Simulation summary

3C-SiC (F-43m) with Te on 6.25% of the C sites (3.0×10²¹ cm⁻³), periodic array of neutral dopants, at the undoped r2SCAN lattice, no spin-orbit coupling by LAK on r2SCAN geometries (remark: not checked against measurements) → mean energy of the Te p level in the valence band (above the valence band edge) -0.83 eV, bottom of the Te p level in the valence band (above the valence band edge) -1.13 eV, top of the Te p level in the valence band (above the valence band edge) -0.33 eV, filling of the Te p level in the valence band 100 %, share on Te of the Te p level in the valence band 28 %